Simulation summary

We ran DFT-HSE06 on mercurous molybdate (Hg₂MoO₄) (space group Pc, #7) and found that its mean atomic volume is 17.2 Å3/atom.